First-principles data

Q: What does DFT (PBEsol) give for tetragonal RhRb5SO2 in P4/mmm (remark: doubtful)?
A: The hole eff. mass (directional harmonic avg.) is 3.208 m₀.

Q: What does r2SCAN meta-GGA give for Au2Cu3NiBi2 in Amm2?
A: The mean atomic volume is 17.5 Å³ per atom.

Q: What does r²SCAN+D3(BJ) give for C4H8N3O4As in P1 (remark: doubtful)?
A: The me* is 4.88 m₀.

Q: What does r2SCAN meta-GGA give for Au5Sn in R32 (+3% shear strain between [0001] and [1-100]) (remark: doubtful)?
A: The E_strain is 1.476 meV per atom.

Task: estimate the SCAN result for scheelite WCaO4.
Answer: me* 3.28 m₀

Q: What does r²SCAN+rVV10 give for rhombohedral ScNaO2 in R-3m (keeping the NaYbO2 lattice)?
A: The me* is 1.38 m₀.

Task: estimate the WC result for rhombohedral In4TlI5 in R-3m.
Answer: elastic stiffness constant C33 24.76 GPa, elastic stiffness constant C44 18.35 GPa, Voigt-Reuss-Hill Poisson ratio ν_VRH 0.341, isotropic aggregate VP 2.425 km/s, vt (polycrystal) 1.190 km/s and θD^el 117.0 K

Q: What does SCAN give for tetragonal Sn2Ru in P4/mmm?
A: The calculated band gap Eg is 0.00 eV.

Q: What does PBEsol+DMFT give for tetragonal Pt3Fe5 in I4/mmm?
A: The largest persistent d-electron local moment in the paramagnet is 2.518 μ_B and the maximum short-time (τ = 0) d-shell moment is 2.779 μ_B.

Task: estimate the vdW-DF2 result for rhombohedral Ta2BaAs2O11 in R-3m.
Answer: calculated band gap Eg 2.90 eV

Q: What does PET-OMAD-S (machine-learned potential) give for Hg2Zn5S7 in R3m?
A: The Voigt–Reuss–Hill shear modulus is 26.28 GPa, the Hill-averaged Young's modulus is 69.93 GPa, the elastic stiffness constant C11 is 100.6 GPa, the elastic stiffness constant C12 is 51.54 GPa, the elastic stiffness constant C13 is 45.77 GPa and the elastic stiffness constant C33 is 136.0 GPa.

Task: estimate the DFT (PBEsol) result for hexagonal Ni2Ir3La in P6/mmm.
Answer: mean atomic volume 15.9 Å³ per atom